DFT results

[PBEsol] CoPd5 (P-62m): density of states within about 0.2 eV of the Fermi level = 1.373 states/eV per atom, spin polarisation near the Fermi level = -71.65 %, shear modulus (Hill average) = 59.06 GPa, Young's modulus (Hill average) = 161.6 GPa, elastic constant C11 = 303.6 GPa, elastic constant C12 = 162.6 GPa
[LDA] Hf3Zn2Sn (P4/mmm): density of states within about 0.2 eV of the Fermi level = 0.679 states/eV per atom